Calculated properties

Crystal; Symmetry; Case; Theory; Surface energy [J/m²]
NdMg5Ni; Cmcm; (001) surface, no spin; PBEsol; 0.9